Calculated properties

OH adsorbed on hydroxylated wurtzite ZnO(0001), with 5.6 bridging OH per nm², undissociated, 0.92 molecules/nm²; RPBE-D3//r2SCAN+rVV10 (remark: not checked against measurements; a self-trapped state could be lower; the gap nearly closes, so it's sensitive to the cell and method; the slab has an unscreened polarization field; a bond of the surface opens); E_ads (negative for stable adsorption) -1.77 eV
HNMe2 adsorbed on bare β-Si3N4(10-10), undissociated, 0.76 molecules/nm²; RPBE-D3//r2SCAN+rVV10 (remark: not checked against measurements; a bond of the surface opens); E_ads (negative for stable adsorption) -2.54 eV
AlMe2(OiPr) adsorbed on bare β-Ga2O3(010), undissociated, 0.73 molecules/nm²; HSE06-D3//r2SCAN+rVV10 (remark: not checked against measurements; counts from the monomer, though the vapour can be largely dimers; the surface is metastable, as it has a lower form; at best metastable, as a reacted form is lower in r2SCAN+rVV10); E_ads (negative for stable adsorption) -4.34 eV
InMe3 adsorbed on bare α-Al2O3(1-102), undissociated, 0.82 molecules/nm²; rev-vdW-DF2//r2SCAN+rVV10 (remark: not checked against measurements); E_ads (negative for stable adsorption) -1.49 eV
SiH3N(CH3)2 adsorbed on Si-terminated PtSi(011) (axes b < a < c) precovered with 3.8 PF3 per nm², lateral cell area: 1.58 nm²; rev-vdW-DF2 (remark: this method missed its lab check on clean surfaces; the layer rearranges into a lower form than its reference); adsorption energy (negative values indicate binding) -1.37 eV; adsorption energy penalty vs. the clean surface (positive = weaker binding) 0.02 eV
Ru(dmbd)(CO)3 adsorbed on Ru(10-15), dmbd: 2,3-dimethylbutadiene; r2SCAN+rVV10//rev-vdW-DF2 (remark: the same calculation in rev-vdW-DF2 missed its lab check); adsorption energy (negative values indicate binding) -5.60 eV; formation energy referenced to solid Ru and gas-phase CH4, H2O and H2 7.05 eV
Ti(C6H6)2 on C6H6-covered C54 TiSi2(111) (Si-terminated, initially 1.7 C6H6/nm²), lateral cell area: 1.82 nm²; RPBE//rev-vdW-DF2 (remark: the same calculation in rev-vdW-DF2 missed its lab check on clean surfaces); adsorption energy (negative values indicate binding) 0.35 eV
Al(N(CH3)2)3 adsorbed on Al-terminated RuAl(100) precovered with 2.5 (Cp) per nm², lateral cell area: 1.61 nm²; optB88-vdW//rev-vdW-DF2 (remark: the same calculation in rev-vdW-DF2 missed its lab check on clean surfaces); adsorption energy (negative values indicate binding) -1.14 eV; adsorption energy penalty vs. the clean surface (positive = weaker binding) 1.91 eV
HCOOH adsorbed on the Mo(110) surface with 2.3 preadsorbed EtCp ligands per nm², lateral cell area: 1.75 nm²; optB88-vdW//rev-vdW-DF2 (remark: the same calculation in rev-vdW-DF2 missed its lab check on clean surfaces); adsorption energy (negative values indicate binding) -1.56 eV
TiI4 adsorbate on the Al termination of Al3Ti(110) with an existing CH3CH(CH2)CH3 adlayer (3.6 CH3CH(CH2)CH3 nm⁻²), lateral cell area: 1.4 nm²; optB88-vdW//rev-vdW-DF2 (remark: the same calculation in rev-vdW-DF2 missed its lab check on clean surfaces; it may split as it lands); adsorption energy (negative values indicate binding) -1.06 eV
BCl3 on the clean rutile GeO2(110) surface, undissociated, 0.93 molecules/nm²; RPBE-D3//r2SCAN+rVV10 (remark: not checked against measurements; depends on the slab's thickness; at best metastable, as a reacted form is lower in r2SCAN+rVV10); E_ads (negative for stable adsorption) -0.47 eV
SiMe3(NHSiMe3) adsorbed on hydroxylated hexagonal La2O3(0001), with 10.0 OH per nm², undissociated, 0.83 molecules/nm²; r2SCAN+rVV10 (remark: not checked against measurements; one of several forms of this termination; the surface is metastable, as it has a lower form; a bond of the surface opens); E_ads (negative for stable adsorption) -1.04 eV
Ni(Me-amd)2 adsorbed on Ni/Si-terminated NiSi(111) precovered with 1.3 Me-amd per nm², 1.54 nm² cell, Me-amd: N,N'-dimethylacetamidinate; optB88-vdW//rev-vdW-DF2 (remark: the same calculation in rev-vdW-DF2 missed its lab check on clean surfaces); adsorption energy (negative values indicate binding) -4.42 eV; adsorption energy penalty vs. the clean surface (positive = weaker binding) 0.54 eV
AlI3/D0_23-ZrAl3(110) (Al-terminated); rev-vdW-DF2 (remark: this method missed its lab check; some starts fell apart, so it may be short-lived); adsorption energy (negative values indicate binding) -2.56 eV; ΔE_f (vs. Al(s), HI(g), H2(g)) -5.27 eV
CH3 on θ-CuAl2(001), Al-terminated, precovered with dmap at 3.3 nm⁻², 1.83 nm² cell, dmap: 1-dimethylamino-2-propoxide; r2SCAN+rVV10//rev-vdW-DF2 (remark: the same calculation in rev-vdW-DF2 missed its lab check on clean surfaces); adsorption energy (negative values indicate binding) -2.28 eV
trisilylamine adsorbed on bare GaAs(110), coverage 0.74 per nm², intact; rev-vdW-DF2//r2SCAN+rVV10 (remark: the same calculation in r2SCAN+rVV10 missed its lab check); E_ads (negative for stable adsorption) -0.68 eV